Computed values

Ni8Si2P (space group C2/m); DFT (r2SCAN); CIELAB lightness 78; a* (CIELAB colour) -1; CIELAB b* 3; CIELAB chroma C* 3
LaMg₅Ni₂ (space group Immm); DFT (r2SCAN); CIELAB lightness 84; a* (CIELAB colour) -1; CIELAB b* -3; CIELAB chroma C* 3
YZrZn (space group Cmcm); DFT (r2SCAN); CIELAB lightness 78; a* (CIELAB colour) -2; CIELAB b* -2; CIELAB chroma C* 3
D019 WCo3 (space group P63/mmc); DFT (r2SCAN); CIELAB lightness 84; a* (CIELAB colour) 0.00; CIELAB b* -2; CIELAB chroma C* 2
Sc₂Ni₂Al (space group Immm); DFT (r2SCAN); CIELAB lightness 75; a* (CIELAB colour) 2; CIELAB b* -1; CIELAB chroma C* 2
Sc₃VRu₄ (space group P4/mmm); DFT (r2SCAN); CIELAB lightness 80; a* (CIELAB colour) -1; CIELAB b* 3; CIELAB chroma C* 3
HfV₄Mo₅ (space group P4/mmm); DFT (r2SCAN); CIELAB lightness 82; a* (CIELAB colour) -1; CIELAB b* 3; CIELAB chroma C* 4
Hf2Ga3Al3 (space group Pmmm); DFT (r2SCAN); CIELAB lightness 76; a* (CIELAB colour) 5; CIELAB b* -2; CIELAB chroma C* 5
Mg3Pd4 (space group R-3); DFT (r2SCAN); CIELAB lightness 83; a* (CIELAB colour) 1; CIELAB b* 6; CIELAB chroma C* 6
Pd₃PtAl₃Ge (space group R3); DFT (r2SCAN); CIELAB lightness 79; a* (CIELAB colour) 1; CIELAB b* 6; CIELAB chroma C* 6
LaMgGaGe₂ (space group P3m1); DFT (r2SCAN); CIELAB lightness 75; a* (CIELAB colour) 2; CIELAB b* -5; CIELAB chroma C* 6
Sc₄Pd₃Pt₂ (space group C2/m); DFT (r2SCAN); CIELAB lightness 72; a* (CIELAB colour) 2; CIELAB b* 8; CIELAB chroma C* 9
Sc₂FeZn₃ (space group R3̄m); DFT (r2SCAN); CIELAB lightness 78; a* (CIELAB colour) 1; CIELAB b* 7; CIELAB chroma C* 7
Sr₂ZnIn₇ (space group P4̄m2); DFT (r2SCAN); CIELAB lightness 82; a* (CIELAB colour) 0.00; CIELAB b* -4; CIELAB chroma C* 4
CuPSe₂ (space group Pnma); DFT (r2SCAN); CIELAB lightness 62; a* (CIELAB colour) 5; CIELAB b* 2; CIELAB chroma C* 5
MgIn2Al (space group I-4m2); DFT (r2SCAN); CIELAB lightness 96; a* (CIELAB colour) 0.00; CIELAB b* 0.00; CIELAB chroma C* 0.00
CaPtInGa (space group C2/m); DFT (r2SCAN); CIELAB lightness 77; a* (CIELAB colour) 3; CIELAB b* 0.00; CIELAB chroma C* 3
BaPtAl₉ (space group P6₃/mmc); DFT (r2SCAN); CIELAB lightness 85; a* (CIELAB colour) 1; CIELAB b* -1; CIELAB chroma C* 1
ErCo₂Ge₂ (space group I4/mmm); DFT (r2SCAN); CIELAB lightness 71; a* (CIELAB colour) 3; CIELAB b* -1; CIELAB chroma C* 3
La₂Ir₃Ge₅ (space group Ibam); DFT (r2SCAN); CIELAB lightness 72; a* (CIELAB colour) 0.00; CIELAB b* 0.00; CIELAB chroma C* 0.00
La₂Sc₂Bi₂P (space group I4/mmm); r²SCAN+rVV10; CIELAB lightness 67; a* (CIELAB colour) -1; CIELAB b* 1; CIELAB chroma C* 1
MgZrAu₂ (space group P4/mmm); DFT (r2SCAN); CIELAB lightness 77; a* (CIELAB colour) -1; CIELAB b* 7; CIELAB chroma C* 7
YSi₃ (space group I4/mmm); DFT (r2SCAN); CIELAB lightness 83; a* (CIELAB colour) 1; CIELAB b* 1; CIELAB chroma C* 1
LiHoSn (space group P63mc); DFT (r2SCAN); CIELAB lightness 76; a* (CIELAB colour) 1; CIELAB b* 11; CIELAB chroma C* 11
LaPd₂ZnGa (space group I4̄m2); DFT (r2SCAN); CIELAB lightness 79; a* (CIELAB colour) 6; CIELAB b* 8; CIELAB chroma C* 10
TaNb₂In (space group P4/mmm); DFT (r2SCAN); CIELAB lightness 82; a* (CIELAB colour) -1; CIELAB b* 9; CIELAB chroma C* 9
Sr₂PdGa₇ (space group P4̄m2); DFT (r2SCAN); CIELAB lightness 82; a* (CIELAB colour) -3; CIELAB b* 1; CIELAB chroma C* 3
B2 CdO; DFT (r2SCAN); CIELAB lightness 55; a* (CIELAB colour) 0.00; CIELAB b* 1; CIELAB chroma C* 1
Sc₂AgZn₆ (space group P6/mmm); DFT (r2SCAN); CIELAB lightness 77; a* (CIELAB colour) 6; CIELAB b* 4; CIELAB chroma C* 7
CoNiP (space group Pnma); DFT (r2SCAN); CIELAB lightness 77; a* (CIELAB colour) 2; CIELAB b* 5; CIELAB chroma C* 5
La₂RhIn₃ (space group Pmm2); DFT (r2SCAN); CIELAB lightness 76; a* (CIELAB colour) 0.00; CIELAB b* 4; CIELAB chroma C* 4
Sr2CuZn5 (space group Cmcm); DFT (r2SCAN); CIELAB lightness 86; a* (CIELAB colour) 1; CIELAB b* 2; CIELAB chroma C* 2